DFT results

| Compound | Case | Functional | Remark | Result |
|---|---|---|---|---|
| Sb_Ta substitutional defect in amorphous Ta50Si20N30 | mean over sites | PBEsol on r2SCAN geometries | not checked against measurements; a learned potential made the glass; some hops differ from the host atom's; sites were chosen for an easy hop of the host's atom | dopant–vacancy pair binding energy, adjacent Ta vacancy, positive if attractive 0.84 eV; vacancy-mechanism activation energy referenced to Ta self-diffusion, ΔEm − Eb with Eb positive for attraction -2.25 eV |
| Re_Ta substitutional defect in amorphous Ru37Ta37N26 | mean over sites | PBEsol on r2SCAN geometries | not checked against measurements; a learned potential made the glass; only 1 site gave a value; sites were chosen for an easy hop of the host's atom | dopant–vacancy pair binding energy, adjacent Ta vacancy, positive if attractive -0.05 eV; vacancy-mechanism activation energy referenced to Ta self-diffusion, ΔEm − Eb with Eb positive for attraction 0.02 eV |
| Cu_Ta substitutional defect in amorphous Ta39Al14N47 | mean over sites | r²SCAN | not checked against measurements; a learned potential made the glass; some hops differ from the host atom's; sites were chosen for an easy hop of the host's atom | dopant–vacancy pair binding energy, adjacent Ta vacancy, positive if attractive -0.58 eV; vacancy-mechanism activation energy referenced to Ta self-diffusion, ΔEm − Eb with Eb positive for attraction -0.67 eV |
| Zr_Ta substitutional defect in amorphous Ta4N | mean over sites | RPBE on r2SCAN geometries | not checked against measurements; a learned potential made the glass; only 2 sites gave a value; sites were chosen for an easy hop of the host's atom | dopant–vacancy pair binding energy, adjacent Ta vacancy, positive if attractive 0.46 eV |
| Hf_Ta substitutional defect in amorphous Ir45Ta55 | mean over sites | PBEsol on r2SCAN geometries | not checked against measurements; a learned potential made the glass; only 1 site gave a value; sites were chosen for an easy hop of the host's atom | dopant–vacancy pair binding energy, adjacent Ta vacancy, positive if attractive 0.64 eV; ΔE‡ for the hop into a neighboring Ta vacancy 0.05 eV |
| W on Ta's site in amorphous Ta39Al14N47 | mean over sites | r²SCAN | not checked against measurements; a learned potential made the glass; sites were chosen for an easy hop of the host's atom | dopant–vacancy pair binding energy, adjacent Ta vacancy, positive if attractive -0.12 eV; ΔE‡ for the hop into a neighboring Ta vacancy 1.51 eV; vacancy-mechanism activation energy referenced to Ta self-diffusion, ΔEm − Eb with Eb positive for attraction 0.17 eV |
| Zn_Ta substitutional defect in amorphous Ta50N32O18 | mean over sites | PBEsol on r2SCAN geometries | not checked against measurements; a learned potential made the glass; only 2 sites gave a value; sites were chosen for an easy hop of the host's atom | dopant–vacancy pair binding energy, adjacent Ta vacancy, positive if attractive 0.00 eV; ΔE‡ for the hop into a neighboring Ta vacancy 0.85 eV; vacancy-mechanism activation energy referenced to Ta self-diffusion, ΔEm − Eb with Eb positive for attraction -1.12 eV |